HSE06 gives Ge on Si's site next to Zr on Si's site in α-quartz SiO2 (P3221) (charge -1, spin 1/2, about C1 symmetry, nucleus: Ge with 4 O at 1.80 to 1.95 Å, part of the defect and with the most spin) (remark: a lower, rearranged state exists) a quadrupole coupling eQVzz/h of ⁷³Ge of 40.1 MHz, a field-gradient asymmetry η of 0.54, a net spin on the atom (in its Voronoi cell) of 0.536 electrons, a net s spin on the atom (in its PAW sphere) of 0.218 electrons, a net p spin on the atom (in its PAW sphere) of 0.141 electrons and a net d spin on the atom (in its PAW sphere) of 0.012 electrons.

HSE06-D3(BJ)//r2SCAN+rVV10 predicts that the reaction Ga (adatom) + In (top layer) → Ga (top layer) + In (adatom) (incorporation of an adatom) on clean (110) face of InAs (1.57 nm² cell) (remark: not checked against measurements) has an incorporation energy (negative if favourable) of -0.40 eV.

transition-state theory on RPBE//r2SCAN+rVV10 gives the reaction NH3(g) → NH2* + H* (dissociative adsorption) at two bonded surface atoms (bare C and bare C) on otherwise H-passivated C(110) diamond surface (1.07 nm² cell) (remark: r2SCAN+rVV10 missed its lab check on barriers) a log10 of the rate of crossing the barrier in s⁻¹ (from the gas at 1 Torr, per free site, 700 °C) of -6.7, a log10 of the rate of crossing the barrier in s⁻¹ (from the gas at 1 Torr, per free site, 900 °C) of -5.2 and a log10 of the rate of crossing the barrier in s⁻¹ (from the gas at 1 Torr, per free site, 1100 °C) of -4.1.

PBEsol ΔSCF on HSE06 geometries predicts that an O atom (bonded to 1 Ga at 1.96 Å, 1 Hf at 2.02 Å and 2 Zn at 2.11 to 2.14 Å; 5.0 Å from the defect's centre; 0.3 Å into the amorphous InGa3Zn2O8 from the interface) at an O vacancy (charge +2; 1.1 Å into the amorphous HfO2 from the interface) in a stack of amorphous HfO2 film on amorphous InGa3Zn2O8 (remark: atoms' shifts narrowly missed their lab check; one small model of the interface; includes a wider rearrangement of the stack) has a core-level O 1s binding-energy shift (relative to the same atom without the defect) of 1.42 eV, an initial-state part of the O 1s shift (relative to the same atom without the defect) of 1.53 eV and a final-state (screening) part of the O 1s shift (relative to the same atom without the defect) of -0.11 eV.

r2SCAN predicts that the asymmetric 52.2° Σ75 (3 -4 0)/(2 -11 10) grain boundary of CsCl-type NiAl with interstitial oxygen (site ranked 73 of 141 from the most stable by a learned potential, 0.81 solute atoms per nm²) (remark: not checked against measurements; counted from an added atom in the bulk, though it's lower there on a host's site; it moved off that site as it relaxed; may depend on the cell's size) has a segregation energy from an interstitial site in bulk NiAl (negative if bound) of -1.55 eV.

ωB97M-V//ωB97X-D3(BJ) predicts that the gas-phase formation of AlH(NH2)2 and CH4 from AlH(CH3)(NH2) and NH3 by protonolysis has a Eckart tunneling factor at the highest transition state (100 °C) of 5.2, a Eckart tunneling factor at the highest transition state (200 °C) of 2.6, a Eckart tunneling factor at the highest transition state (300 °C) of 1.9 and a Eckart tunneling factor at the highest transition state (400 °C) of 1.6.

rev-vdW-DF2 gives one H atom filling a single Rh vacancy 4.3 Å beneath the Al/Rh-terminated (110) facet of RhAl (H sits at the side of the vacancy, whose formation is included) a height of H above the clean surface's top atoms of -4.31 Å, a displacement of H from the lattice site of 1.29 Å, a distance from H to the nearest Rh of 1.65 Å, a Bader charge of H of -0.45 e and a largest displacement of a host atom of 0.10 Å.

HSE06 on r2SCAN geometries gives an O atom (bonded to 1 In and 3 Zn; 3.16 Å from the defect) at an O vacancy holding two H (charge +2; as one H on metal and a hydroxyl; the missing O was bonded to 2 In and 2 Zn; nearest metals Zn at 1.9 Å, In at 2.4 Å, Zn at 2.7 Å, In at 2.7 Å and Zn at 3.1 Å) in amorphous oxide of In and Zn in the atomic ratio 1:2 (remark: such values missed their lab check; a learned potential made the glass) a quadrupole coupling C_Q of ¹⁷O of -2.62 MHz.

r2SCAN ΔSCF on r2SCAN+rVV10 geometries predicts that a surface Cu atom (bonded to O, and to C of the adsorbate; 0.5 Å below the adsorbate-free surface's top heavy atom) beside intact adsorbed hexafluoroacetylacetone (enol) on bare (111) face of Cu2O (coverage 0.81 per nm²) (remark: its lab check passed, but had no case like this; another termination may be more stable; the surface is metastable, as it has a lower form; includes a rearrangement of the slab; at best metastable, as a reacted form is lower; less sure for a transition metal in a compound) has a core-level Cu 2p3/2 binding-energy shift (relative to the substrate's own line) of 0.46 eV, an initial-state part of the Cu 2p3/2 shift (relative to the substrate's own line) of -0.03 eV and a final-state (screening) part of the Cu 2p3/2 shift (relative to the substrate's own line) of 0.49 eV.

RPBE on rescaled r2SCAN geometries predicts that a freestanding 0.64 nm (100) film of tetragonal NW2 (#141) (3 atomic layers) has a density of states at the Fermi level of 0.647 states/(eV atom).

r2SCAN gives Sn replacing Si at the (131) twin boundary in C54-phase TiSi2 (substituting for Si 1.4 Å from the boundary plane, one solute atom per 0.73 nm², with a the shortest axis and c the longest) (remark: not checked against measurements) a segregation energy from a substitutional site in bulk TiSi2 (negative if bound) of 0.02 eV.

r2SCAN+rVV10 predicts that the reaction Nb-O + H2S → Nb-SH + H-O of one molecule with one Nb-O bond in a-Nb2O5 (at one 2.01 Å bond picked as typical, with the attacked Nb bonded to 5 O, and the leaving O to 2 Nb at an angle of 141° to the bond) (remark: not checked against measurements; a learned potential made the glass; other bonds change too; the search is unsure in glasses with a metal) has an energy of the molecule beside the bond before it reacts (relative to the free gas and the empty glass) of -0.06 eV.